First-principles data

H at an interstitial site neighboring Ta incorporated on the Hf sublattice in ZrHfO4 in #7 (spin state with total moment 0 μB for defect charge -2 and 1 μB for defect charge -3) was studied in HISS, where its ΔQ (-2/-3) equals 2.37 amu^½ Å and its maximum displacement of any atom between the q = -2 and q = -3 geometries equals 0.20 angstrom.

Within rev-vdW-DF2, the reaction AlH3(N(CH3)3)* → AlH2(N(CH3)3)* + H* on Al/Sc-terminated Al3Sc(111) precovered with 3.4 N(CH3)2 per nm² (simulation cell of 1.16 nm² in the surface plane) (remark: this method missed its lab check on clean surfaces' barriers; the layer rearranges into a higher form than its reference, and a lower one may exist; an adsorbed state may be short-lived) is found to have an E_TS − E_IS, with the adsorbed reactant as initial state of 0.09 eV.

Pb incorporated on the Ga sublattice in luzonite AlGa3As4 in #215 (ordered alloy) was studied in r2SCAN with HSE06 band edges (remark: spin-orbit coupling matters here, and is left out; a charge may not be stable; this method missed its lab check), where its (0/-1) defect level above the top of the valence band equals 1.65 eV and its (0/-1) defect level below the bottom of the conduction band equals 0.02 eV.

aqueous Si-Br scission on post-halogen-etch Si (Si(SiH3)3-Br cluster) with F⁻ as the attacking species (no extra explicit waters, [etchant] = 1 mol/L, direct path with no adduct formed) was studied in DLPNO-CCSD(T)/CBS//B3LYP-D4 plus ωB97M-V/SMD solvation (remark: this method missed its lab check; no saddle was found, so a constrained structure stands in for it; with so few waters the separated reactants lie too high, so the etchant seems too reactive), where its Gibbs free energy of the transition state (Si–F formation, Si–Br cleavage) relative to the separated reactants at 25 °C equals 21.6 kJ mol⁻¹.

The band of the Ir-Si stretch of Si bonded to three C and Ir (mixed with the skeletal bend at Si bonded to three C and Ir; one mode per cell) at the reacting site before the step Cl* + SiMe3* → SiMe3Cl (earlier: SiMe3Cl dissociates at its bond to Cl) on uncovered (111) face of iridium (lateral cell size 1.0 nm²) was studied in r2SCAN+rVV10 (remark: not checked against measurements), where its IR band intensity per simulation cell (electric field along the surface normal) equals 13 km/mol.

Within HSE, Rh on Sb's site in orthorhombic Sb2Se3 in Pnma (on the 4c site with 5 Se neighbours at a mean 2.84 Å) (remark: less sure for a partly filled d or f shell) is found to have a (0/-1) defect level above the top of the valence band of 1.12 eV and a (0/-1) defect level below the bottom of the conduction band of 0.32 eV.

Within transition-state theory on rev-vdW-DF2 with r2SCAN+rVV10's prefactor, a single Ga adatom on monolayer 1T-PtS2 (remark: the same calculation in r2SCAN+rVV10 missed its lab check on barriers; only a scale, as the barrier is under 3 kT) is found to have a Γ_hop per path in the easiest direction at 250 °C of 1.1e+11 s⁻¹ and a Γ_hop per path in the easiest direction at 400 °C of 2.1e+11 s⁻¹.

Within transition-state theory on CCSD(T)//PBE0-D3(BJ), the gas-phase reaction RhF3 + H2 → RhHF2 + HF (remark: not checked against measurements; the program warned about an electronic state; oxidative addition wasn't searched) is found to have a log10(k′/s⁻¹), with k′ the pseudo-first-order rate constant at 100 Pa co-reactant and 200 °C of 0.4, a log10(k′/s⁻¹), with k′ the pseudo-first-order rate constant at 100 Pa co-reactant and 300 °C of 1.0 and a log10(k′/s⁻¹), with k′ the pseudo-first-order rate constant at 100 Pa co-reactant and 400 °C of 1.4.

An O atom (neighbours Ga at 2.04 Å (which has 5 O), In at 2.14 Å (5 O), Zn at 2.18 Å (4 O), In at 2.29 Å (6 O); 2.96 Å from the defect) at an O vacancy (charge +2; the missing O was bonded to 4 In; nearest metals In at 2.2 Å, In at 2.6 Å, In at 2.7 Å, In at 3.1 Å and In at 3.6 Å) in amorphous In-Ga-Zn-O (In:Ga:Zn = 3:1:1) (1 eV broadening applied, energy calibrant: measured ZnO peak) was studied in r2SCAN with a full core hole (remark: such values missed their lab check; a learned potential made the glass), where its onset energy of the oxygen K-edge NEXAFS spectrum at the 0.25 Mb level equals 531.57 eV, its E_centroid (O K-edge XAS, 528–548 eV) equals 538.02 eV, its E_peak (O K-edge XAS, peak 1 of 3) equals 533.8 eV, its energy of the 2nd of 3 maxima in the oxygen K-edge X-ray absorption spectrum equals 537.0 eV and its photon energy at the 3rd of 3 O K-edge absorption maxima equals 543.6 eV.

Sb_6 cluster on TiN(111) with NH at 100% of the next-layer N sites (best structure from the search, no reaction with the substrate) was studied in GGA-PBEsol (remark: the same calculation in r2SCAN+rVV10 missed its lab check; an idealized termination), where its dissociation energy into adsorbed 3-atom and 3-atom clusters equals 2.07 eV.

An isolated [10-10] wire in vacuum, 0.48 nm in diameter, of trigonal Al3Cu2 in #164 (Al5Cu4 per period, 9 atoms in total) was studied in PBEsol on rescaled r2SCAN geometries (remark: not checked against measurements; partly reconstructed from the ideal cut), where its E − E_bulk per atom (0 K, μ of excess atoms set to that of metallic Cu) equals 1.157 eV per atom and its surface energy per nominal area at 0 K (excess atoms referenced to Cu metal) equals 1.55 J/m^2.

a V_O carrying 2 extra H atoms near the amorphous SiO2/orthorhombic Hf0.5Zr0.5O2(100) interface (at a depth of 0.7 Å in orthorhombic Hf0.5Zr0.5O2, measured from interface 1) was studied in HSE (remark: one site in one model; a lower state of another sort isn't counted; not checked against measurements), where its binding energy against dissociation into 2 free H atoms (positive = bound), with charge +2 conserved equals 5.17 eV and its binding energy (positive if bound) relative to 2 free H atoms (Fermi level at mid-gap of orthorhombic Hf0.5Zr0.5O2) equals 5.17 eV.